crystal & symmetry & case & theory & remark & ε(+1/0) − E_VBM at +2% biaxial (001) strain [eV] \\
\hline
α-quartz SiO2 & P3221 & C on Si's site next to Zr on Si's site, in its lowest form at each charge & HSE & the supercell may bias an open shell's anisotropy; it may have changed its form; not checked against measurements & 1.555 \\